Sb(NMe2)3 adsorbed on α-cristobalite SiO2(101) with 4.9 single silanols per nm², intact molecule, surface coverage 0.61 nm^-2 by RPBE-D3//r2SCAN+rVV10 (remark: the same calculation in r2SCAN+rVV10 missed its lab check; at best metastable, as a reacted form is lower in r2SCAN+rVV10) => adsorption energy, defined as E(adsorbate/surface) − E(surface) − E(free adsorbate) -1.06 eV
SiMe3(NHSiMe3) adsorbed on Ge(100)-(2×1), with one Cl on each dimer atom, coverage 0.78 per nm², intact by RPBE-D3//r2SCAN+rVV10 (remark: not checked against measurements) => adsorption energy, defined as E(adsorbate/surface) − E(surface) − E(free adsorbate) -0.47 eV
EtCpH adsorbed on the Ru(0001) surface, EtCpH: 1-ethylcyclopentadiene by optB88-vdW//rev-vdW-DF2 (remark: the same calculation in rev-vdW-DF2 missed its lab check) => energy of adsorption (negative = exothermic) -2.32 eV, formation energy relative to CH4(g) and H2(g) 4.76 eV
HBr on Si(111) whose top Si atoms each carry one CH3, intact molecule, surface coverage 0.87 nm^-2 by r2SCAN+rVV10 (remark: not checked against measurements) => adsorption energy, defined as E(adsorbate/surface) − E(surface) − E(free adsorbate) -0.15 eV
Ru(EtCp)2 adsorbed on hydroxylated anatase TiO2(001), with 4.7 terminal OH per nm², coverage 0.78 per nm², intact by RPBE-D3//r2SCAN+rVV10 (remark: not checked against measurements; the real surface's reconstruction is left out) => adsorption energy, defined as E(adsorbate/surface) − E(surface) − E(free adsorbate) -1.18 eV
adsorbed H2 on Mo(110) with preadsorbed H at 8.0 atoms/nm², A = 1.12 nm² by optB88-vdW//rev-vdW-DF2 (remark: the same calculation in rev-vdW-DF2 missed its lab check on clean surfaces; it may split as it lands) => energy of adsorption (negative = exothermic) -0.25 eV, E_ads − E_ads(clean surface), positive if weaker 0.11 eV
O3 adsorbate on a bare m-HfO2(-111) slab, intact molecule, surface coverage 0.76 nm^-2 by RPBE-D3//r2SCAN+rVV10 => adsorption energy, defined as E(adsorbate/surface) − E(surface) − E(free adsorbate) -0.53 eV
ZrCp2Me2 adsorbed on bare Cu(111), intact molecule, surface coverage 1.14 nm^-2 by r2SCAN+rVV10 (remark: this method missed its lab check) => adsorption energy, defined as E(adsorbate/surface) − E(surface) − E(free adsorbate) -0.95 eV
SiMe4 adsorbed on bare β-Ga2O3(010), intact molecule, surface coverage 0.73 nm^-2 by ωB97M-V//r2SCAN+rVV10 (remark: not checked against measurements; the surface is metastable, as it has a lower form) => adsorption energy, defined as E(adsorbate/surface) − E(surface) − E(free adsorbate) -0.89 eV
SiH4 on Si-terminated C54 TiSi2(111) with a preadsorbed bromine density of 8.8 × 10¹⁴ atoms/cm², A = 1.36 nm² by r2SCAN+rVV10//rev-vdW-DF2 (remark: the same calculation in rev-vdW-DF2 missed its lab check on clean surfaces; the surface itself rearranges; the layer rearranges into a lower form than its reference; the layer has a lower arrangement that the search missed; the search may have missed a lower arrangement of the layer; may include a further rebuilding of the surface; the layer is metastable) => energy of adsorption (negative = exothermic) -0.23 eV
CFCOH adsorbed on Rh(211) by RPBE//rev-vdW-DF2 (remark: the same calculation in rev-vdW-DF2 missed its lab check) => energy of adsorption (negative = exothermic) -3.60 eV, energy of formation from H2O(g), CH4(g), HF(g) and H2(g) 3.78 eV
C2H6 on p(2×2)-O/Ir(111), 0.25 ML O in fcc hollows, intact molecule, surface coverage 0.98 nm^-2 by rev-vdW-DF2 (remark: not checked against measurements) => adsorption energy, defined as E(adsorbate/surface) − E(surface) − E(free adsorbate) -0.36 eV
NH3 on the bare aluminum (111) surface, intact molecule, surface coverage 0.91 nm^-2 by rev-vdW-DF2 (remark: the same calculation in r2SCAN+rVV10 missed its lab check) => adsorption energy, defined as E(adsorbate/surface) − E(surface) − E(free adsorbate) -0.72 eV
Si(nPr)(OMe)3 adsorbed on amorphous Si2N2O with 1.7 NH2, 3.4 OH and 3.4 NH per nm², intact molecule, surface coverage 0.85 nm^-2 by rev-vdW-DF2//r2SCAN+rVV10 (remark: not checked against measurements; one small patch, and a learned potential made the glass; the surface is metastable, as it has a lower form) => adsorption energy, defined as E(adsorbate/surface) − E(surface) − E(free adsorbate) -0.83 eV
adsorbed Al(N(CH3)2)2F on the Al-terminated (110) surface of γ-TiAl by optB88-vdW//rev-vdW-DF2 (remark: the same calculation in rev-vdW-DF2 missed its lab check) => energy of adsorption (negative = exothermic) -2.95 eV, formation energy (reference states: Al(s), CH4(g), NH3(g), HF(g), H2(g)) -1.32 eV
AlMe2Cl adsorbed on bare hexagonal La2O3(0001), intact molecule, surface coverage 0.83 nm^-2 by HSE06-D3//r2SCAN+rVV10 (remark: not checked against measurements; counts from the monomer, though the vapour can be largely dimers) => adsorption energy, defined as E(adsorbate/surface) − E(surface) − E(free adsorbate) -3.17 eV
SiH(NMe2)3 adsorbed on bare AlN(10-10), intact molecule, surface coverage 1.08 nm^-2 by RPBE-D3//r2SCAN+rVV10 (remark: not checked against measurements; at best metastable, as a reacted form is lower in r2SCAN+rVV10) => adsorption energy, defined as E(adsorbate/surface) − E(surface) − E(free adsorbate) -2.34 eV
Si3H8/CoSi2(111) (Si termination, CH2CHCH2 precoverage 6.3 nm⁻²), A = 1.12 nm² by RPBE//rev-vdW-DF2 (remark: the same calculation in rev-vdW-DF2 missed its lab check on clean surfaces; the surface itself rearranges; the search may have missed a lower arrangement of the layer) => energy of adsorption (negative = exothermic) 0.23 eV, E_ads − E_ads(clean surface), positive if weaker -0.05 eV
AlMe2(OiPr) adsorbed on hydroxylated wurtzite ZnO(10-10), with 3.0 terminal OH, 3.0 bridging OH and 3.0 H2O per nm², coverage 0.75 per nm², intact by RPBE-D3//r2SCAN+rVV10 (remark: not checked against measurements; counts from the monomer, though the vapour can be largely dimers) => adsorption energy, defined as E(adsorbate/surface) − E(surface) − E(free adsorbate) -1.92 eV
atomic H adsorbed on fluorinated α-Al2O3(0001), with 15.3 bridging F per nm², 0.73/nm² coverage by r2SCAN+rVV10 (remark: not checked against measurements) => adsorption energy, defined as E(adsorbate/surface) − E(surface) − E(free adsorbate) -0.04 eV, adsorption energy relative to ½ H2 2.29 eV
CoCp2 adsorbed on TiN(111), with a full layer of O in the places of the next N, and H on one O in three, intact molecule, surface coverage 1.08 nm^-2 by vdW-DF2 (remark: not checked against measurements; an idealized termination) => adsorption energy, defined as E(adsorbate/surface) − E(surface) − E(free adsorbate) -0.80 eV
SiF4 adsorbate on non-crystalline InGaZnO4 with an areal density of 6.9 OH groups per nm², intact molecule, surface coverage 0.86 nm^-2 by RPBE-D3//r2SCAN+rVV10 (remark: not checked against measurements; one small patch, and a learned potential made the glass; the surface is metastable, as it has a lower form; a bond of the surface opens) => adsorption energy, defined as E(adsorbate/surface) − E(surface) − E(free adsorbate) -0.77 eV
CoCp2 adsorbed on a free sheet of graphene, intact molecule, surface coverage 0.77 nm^-2 by r2SCAN+rVV10 (remark: not checked against measurements) => adsorption energy, defined as E(adsorbate/surface) − E(surface) − E(free adsorbate) -0.57 eV
F2 on β-Si3N4(0001) with surface coverages of 6.0 OH/nm² and 6.0 NH/nm², intact molecule, surface coverage 0.67 nm^-2 by RPBE-D3//r2SCAN+rVV10 (remark: not checked against measurements; the surface is metastable, as it has a lower form; at best metastable, as a reacted form is lower in r2SCAN+rVV10) => adsorption energy, defined as E(adsorbate/surface) − E(surface) − E(free adsorbate) -0.12 eV
cyclo[C(CH2CH3)(SiCl3)CHCHCHCH] adsorbed on RuSi(110) (CsCl structure) with mixed Ru/Si termination by optB88-vdW//rev-vdW-DF2 (remark: the same calculation in rev-vdW-DF2 missed its lab check) => energy of adsorption (negative = exothermic) -0.92 eV, energy of formation from CH4(g), SiH4(g), HCl(g) and H2(g) 3.59 eV
CHF3 adsorbed on bare Co(0001), coverage 1.19 per nm², intact by rev-vdW-DF2 (remark: the same calculation in r2SCAN+rVV10 missed its lab check) => adsorption energy, defined as E(adsorbate/surface) − E(surface) − E(free adsorbate) -0.16 eV
ClF3 adsorbed on bare MgO(100), coverage 0.71 per nm², intact by rev-vdW-DF2//r2SCAN+rVV10 (remark: not checked against measurements; at best metastable, as a reacted form is lower in r2SCAN+rVV10) => adsorption energy, defined as E(adsorbate/surface) − E(surface) − E(free adsorbate) -1.82 eV
MeOH adsorbed on Si0.5Ge0.5(100), with OH on each dimer's Si and H on its Ge, on alternate sides of the row, intact molecule, surface coverage 0.82 nm^-2 by HSE06-D3//r2SCAN+rVV10 (remark: not checked against measurements; one random arrangement of the alloy) => adsorption energy, defined as E(adsorbate/surface) − E(surface) − E(free adsorbate) -0.70 eV
MoCl5 adsorbed on the silicon-terminated (112) face of tetragonal MoSi2 already covered with 7.3 hydrogen atoms per square nanometer, A = 1.24 nm² by RPBE//rev-vdW-DF2 (remark: the same calculation in rev-vdW-DF2 missed its lab check on clean surfaces; the layer rearranges into a higher form than its reference, and a lower one may exist; it may split as it lands) => energy of adsorption (negative = exothermic) -0.75 eV